First-principles data

## wurtzite-type ZnO containing Ge at 2.08% of cation sites and charge-balancing cation vacancies at 2.08% of cation sites, fully relaxed, single Zn₄₆GeO₄₈ SQS
r2SCAN+rVV10 results
volume per cation site: 23.42 Å³
c/a lattice parameter ratio: 1.609
average internal parameter u: 0.3801

## an extra Mo atom in amorphous GeS2, charge +4, Fermi level at mid-gap, mean over cells' lowest sites
DD-PBE0 on r2SCAN geometries results
remark: not checked against measurements; a learned potential made the glass; the guest binds to a flaw of the glass in some cells
dissolution energy with respect to a free Mo atom: -0.90 eV

## AlH3(N(CH3)3) adsorbed on Ru(0001) precovered with 1.3 hfac per nm², 1.59 nm² cell, hfac: hexafluoroacetylacetonate
rev-vdW-DF2 results
remark: it may split as it lands
nearest-neighbour Al_ads–Ru_surf distance: 2.44 Å
nearest-neighbour H_ads–Ru_surf distance: 1.70 Å
d(Al–N) in the adsorbate: 1.98 Å
maximum C-N bond length within the adsorbate: 1.50 Å
maximum Al-H bond length within the adsorbate: 1.89 Å

## gaseous InH3(PMe3), name: trihydrido(trimethylphosphine)indium
binary-encounter-Bethe (BEB) theory on Hartree-Fock orbitals with an ωB97M-V threshold results
remark: this method missed its lab check
maximum total EI cross section: 17.3 Å²

## Ir(acetylacetonate)(CO)₂ adsorbate on the Ir(100) slab, acac: acetylacetonate
r2SCAN+rVV10//rev-vdW-DF2 results
remark: the same calculation in rev-vdW-DF2 missed its lab check
E_ad (negative = bound): -4.10 eV
E_form using solid Ir and CH₄, H₂O and H₂ gases as references: 6.91 eV

## monoclinic ZrO2 [P21/c], Cl on O's site next to La on Zr's site, in its lowest form at each charge
DD-r2SCAN results
remark: the supercell may bias an open shell's anisotropy; unreliable, as a carrier is only weakly bound; not checked against measurements
change in formation energy per unit tensile biaxial strain in the (001) plane for charge state -1 with the Fermi level at the valence band maximum: -494 meV/%
dE_f/dε (uniaxial stress ∥ [100], tensile ε > 0, q = -1, E_F = E_VBM): -115 meV/%

## (101)-oriented α-cristobalite SiO₂ with surface chlorine at an areal density of 4.9 × 10¹⁴ cm⁻², recoil ejection of SiCl from the surface, recoil: 39.05 eV to whole SiCl, direction: outward normal, Si-O bonds to surface: 3, depth of group's Si below highest atom: 1.88 Å, cell: 1.63 nm², temperature: 0 K, one trajectory
r2SCAN molecular dynamics results
normal component of the SiCl kinetic energy after 4.97 fs: 36.03 eV
normal component of the SiCl kinetic energy after 10.02 fs: 30.31 eV
normal component of the SiCl kinetic energy after 15.19 fs: 25.47 eV
normal component of the SiCl kinetic energy after 21.38 fs: 22.59 eV
normal component of the SiCl kinetic energy after 27.75 fs: 21.03 eV
normal component of the SiCl kinetic energy after 33.41 fs: 19.74 eV

## SiH3(NMe2) adsorbed on β-Si3N4(10-10) with 4.5 NH2 and 4.5 NH per nm², coverage 0.76 per nm², intact
ωB97M-V//r2SCAN+rVV10 results
remark: not checked against measurements
energy of adsorption, negative when adsorption is favorable: -0.59 eV

## a-In-Zn-O (cation ratio In:Zn = 2:1), Zn atom (bonded to 4 O; 3.53 Å from the defect) at interstitial H (charge -1; as a hydroxyl; nearest metals Zn at 2.4 Å, Zn at 2.6 Å, In at 2.7 Å, In at 2.8 Å and In at 2.8 Å)
LAK on r2SCAN geometries results
remark: such values missed their lab check; a learned potential made the glass; it may ionize in a larger cell; metals trap two of the electrons, and in HSE06 such forms are almost never as stable as charge +1
⁶⁷Zn quadrupole coupling constant (C_Q): 17.9 MHz

## Ni in place of one Si atom 5.1 Å below the Si-terminated C49-TiSi2(021) surface, axes a < c < b
rev-vdW-DF2 results
remark: this method missed its lab check on pure metals; the real surface would probably be partly covered by its own adatoms
substitution energy E_sub (Ni from FM bulk Ni, Si to bulk Si): 0.17 eV

## wurtzite GaN [P63mc], Au on Ga's site, charge 0, spin 1, about Cs symmetry, nucleus: N with 3 Ga at 1.93 to 1.95 Å and 1 Au at 2.20 Å, 2.2 Å from the atom with the most spin, mean of 2 alike
DFT-HSE06 results
remark: the ground state is unsure
p-orbital spin population in the atom's PAW sphere: 0.284 electrons

## P_N at the 180° (10-10) domain wall in wurtzite AlN, IDB* (zigzag) domain wall, total defect charge q = 0, one per 185 Å² of wall area
r2SCAN on r2SCAN+rVV10 geometries results
remark: not checked against measurements
trapping energy of the defect at the domain wall, positive if attractive: 0.039 eV
unsigned energy difference of the defect between the two domains: 0.000 eV

## luzonite Ga₀.₇₅Al₀.₂₅As [P-43m, #215], erbium atom occupying a gallium lattice site, alloy with ordered site occupancies, growth conditions best suited to forming the defect, μ_Er − μ_Er(elemental) = -2.62 eV, μ_Ga − μ_Ga(elemental) = 0 eV
r2SCAN with HSE06 band edges results
remark: the defect may not keep this charge in a larger cell; the guest's 4f shell is frozen; not checked against measurements
defect formation energy at the valence band maximum (q = +1): 2.69 eV
defect formation energy at the valence band maximum (q = -1): 4.45 eV

## gas-phase dissociative electron attachment e⁻ + AsH2(hmds) → AsH(hmds)⁻ + H, hmds: bis(trimethylsilyl)amido
B2GP-PLYP-D3(BJ)//ωB97X-D3(BJ) results
remark: not checked against measurements
minimum energy thermochemically required for the reaction at 0 K: 1.50 eV

## H-terminated 4H-SiC(0001) (one H per surface Si atom), band of the antisymmetric Hf-N stretch of N bonded to two C and Hf (mixed with the rock of CH3 bonded to N; symmetric N-C stretch of CH3 bonded to N; 2 modes per cell) at the reacting site after the step Si-H* + Hf(NMe2)4 → Si-Hf(NMe2)3* + HNMe2, 1.0 nm² supercell
r2SCAN+rVV10 results
remark: the product may have lower forms
mean bond length ⟨r⟩ of the stretching bonds: 2.020 Å
Cartesian harmonic force constant k coupling the two atoms along their bond: 18.8 eV/Å²
assigned motion's contribution to the vibrational band: 43 %

## gaseous SnCl2(py), name: dichloro(pyridine)tin
G0W0@ωB97X-D3(BJ)//ωB97X-D3(BJ) results
ionisation energy of occupied level 1, counted from the highest, degenerate levels grouped: 8.9 eV

## Zr(C2H5)Cp2Cl adsorbed on Al-terminated D023-ZrAl3(110)
rev-vdW-DF2 results
nearest-neighbour Cl_ads–Al_surf distance: 2.50 Å
maximum Zr-C bond length within the adsorbate: 2.54 Å
length of the longest C-C bond within the adsorbed species: 1.53 Å
d(Zr–Cl) in the adsorbate: 2.53 Å

## clean monoclinic HfO₂(-111) surface, band of the rock of CH3 bonded to N (mixed with the antisymmetric N-C stretch of CH3 bonded to N; the 3rd highest in wavenumber of 3 such; 5 modes per cell) at the reacting site after the step SiMe2(NMe2)2 → SiMe2(NMe2)* + NMe2*, 1.3 nm² supercell
DFT-PBEsol results
remark: not checked against measurements; the product may have lower forms
surface-normal component of the infrared intensity per cell: 2.5 km/mol

## zinc-blende InP [F-43m], Cr on In's site, net spin 3 μB at charge 0 and 4 μB at charge -1
DFT-r2SCAN results
remark: such barriers missed their lab check, and real ones can be far lower
nonradiative electron capture barrier in the Marcus approximation, charge state 0 before capture: 0.00 eV
Marcus barrier for hole capture in charge state -1: 0.75 eV

## a-In-Ga-O (cation ratio In:Ga = 1:2), Ga atom (neighbours O at 1.78, 1.82, 1.86 and 1.87 Å; nearest metal In at 3.04 Å), pristine, quenched model 8
DFT-r2SCAN results
remark: not checked against measurements; a learned potential made the glass
ΔE_B(Ga 1s, initial state) with respect to the pristine-film Ga average: -0.45 eV

## F-43m AlSb with [Mg_Al] = 1.1×10²¹ cm⁻³ (6.25% of Al sites), neutral dopants in a periodic supercell, lattice constants fixed at the undoped r2SCAN+rVV10 values, without SOC
DFT-r2SCAN results
remark: the same calculation in HSE06 missed its lab check
calculated doping-induced band gap change between the host-like band edges: -0.014 eV

## Os [P6₃/mmc, #194], N–vacancy complex, N coordinated by 3 Os, vacancy formation energy included, N from NH₃ releasing H₂
r2SCAN+rVV10 on rescaled r2SCAN geometries results
remark: not checked against measurements
energy of solution ΔE_sol (ZPE not included): 5.41 eV
solution energy including r2SCAN zero-point energy: 4.99 eV

## clean MgO(100), ordered monolayer of the amine C18H39N (R-NH2 → RNH2*, R = octadecyl), surface density 3.79 molecules per nm², 1 in each cell
rev-vdW-DF2 results
remark: this kind of calculation missed its lab check; such tilts were far too large
tail-group tilt (from surface normal): 50 degrees

## AlN(10-10) with NH₂ and H coadsorbed one per site on all first-layer Al and N atoms respectively, band of the symmetric N-H stretch of NH2 bonded to Hf (2 modes per cell) at the reacting site before the step N-H* + N-Hf(NH2)3* → (N)2Hf(NH2)2* + NH3 (earlier: HfCl4 binds at N-H and loses Cl as HCl, then NH3 replaces the grafted group's Cl with NH2, releasing HCl (three times)), 0.9 nm² supercell
DFT-PBEsol results
remark: another conformer than in r2SCAN+rVV10
intensity-weighted band center in the harmonic approximation: 3417 cm^-1

## the reaction Al(CH3CH(CH2)CH3)3Cl* → Al(CH3CH(CH2)CH3)3* + Cl* on Al/Ru-terminated RuAl(110)
harmonic transition-state theory on r2SCAN+rVV10//rev-vdW-DF2 results
remark: the same calculation in rev-vdW-DF2 missed its lab check on barriers; the barrier may be too low, as DFT didn't follow the whole path; the slab's lower magnetic state isn't used
log₁₀ of the forward rate constant k_f (s⁻¹) at 200 °C: 8.7
log₁₀ of the forward rate constant k_f (s⁻¹) at 300 °C: 9.5
log₁₀ of the forward rate constant k_f (s⁻¹) at 400 °C: 10.0
log10 of the reverse rate coefficient in s⁻¹ per surface site at 300 °C, for unit coverages of the reacting species: 0.1

## second intermediate in the aqueous cleavage of the Ti-O bond of TiF3-OSi(OH)3 (a cluster model of a silicate of Ti) by HF, 3 further explicit waters, etchant at 1 mol/L, a path on which the metal first binds the new group; at this point: with the bond whole and a new group other than water on the metal
B3LYP-D4/C-PCM results
distance between the central Ti and the leaving O: 2.182 Å

## α-Al₂O₃ [R-3c, #167], lithium atom occupying an aluminum lattice site, spin-polarized, total moment 1 μB at charge state -1 and 0 μB at charge state -2
HSE06 + one-dimensional multiphonon theory results
remark: the carrier changes its orbital on the way; from an extrapolated curve; near or past the s-wave limit, so it only shows fast capture; such values missed their lab check badly, and real capture can be far faster
direct multiphonon hole capture cross-section at 300 K, charge state -2: 1.8e-13 cm²
direct multiphonon hole capture cross-section at 150 K, charge state -2: 3.4e-13 cm²
direct multiphonon hole capture cross-section at 450 K, charge state -2: 1.2e-13 cm²
hole capture coefficient C_p at 300 K by direct multiphonon capture, initial charge state -2: 1.4e-06 cm³/s
thermal activation energy of σ_p near 300 K, hole capture by the defect in charge state -2: -0.02 eV

## atomic C on the TiN(100) surface, 1.4 × 10¹⁴ C atoms/cm², lowest-energy position
rev-vdW-DF2 results
remark: run without spin, though it may be magnetic
largest atomic displacement in the host lattice: 0.17 Å
host strain energy E_strain: 0.49 eV

## ordered Hf₀.₅Zr₀.₅O₂ [Pc, #7], defect pair of a magnesium atom occupying a hafnium lattice site and an oxygen-site vacancy, polar orthorhombic phase, Hf and Zr in alternate (001) planes, charge +1, spin 1/2, on the O site with 2 Hf and 1 Zr at a mean 2.11 Å, about C1 symmetry, nucleus: Zr with 7 O at 2.10 to 2.22 Å, 2.15 Å from the atom with the most spin
DD-PBE0 on HSE06 geometries results
remark: this charge is never the stable one; the isotropic part is numerically unsure by about 3 MHz; the isotropic part lacks core polarization
a_iso(⁹¹Zr): 12.6 MHz

## α-quartz GeO₂ [P3₁21, #152], defect pair of a phosphorus atom occupying a germanium lattice site and an yttrium atom occupying a germanium lattice site, charge +1, spin 1/2, about C1 symmetry, nucleus: O with 1 Ge at 1.71 Å and 1 Y at 2.06 Å, 2.87 Å from the atom with the most spin
r2SCAN on HSE06 geometries results
remark: a lower, rearranged state exists; in a test radical the isotropic part was over 25% off the all-electron value
¹⁷O A_iso: -15.5 MHz
¹⁷O anisotropic hfi parameter (A∥ − a)/2: -13.7 MHz

## In-Ga-Zn oxide (amorphous, 2:3:1 metal atomic ratio), O atom (bonded to 1 In and 2 Ga; 2.66 Å from the defect) at an O vacancy holding one H (charge +1; as H on metal; the missing O was bonded to 3 In and 1 Ga; nearest metals In at 2.3 Å, In at 2.4 Å, Ga at 2.4 Å, In at 2.5 Å and Ga at 2.8 Å)
LAK on r2SCAN geometries results
remark: such values missed their lab check; a learned potential made the glass
¹⁷O quadrupolar coupling constant C_Q: 5.14 MHz

## an extra Sb atom in amorphous W50Si20N30, relaxed from the largest voids, mean over sites
PBEsol on r2SCAN geometries results
remark: the same calculation in r2SCAN missed its lab check; a learned potential made the glass; a lower path may be missing; other atoms move most in some hops; single hops understate the barrier to diffusion
smallest single-jump activation barrier: 1.54 eV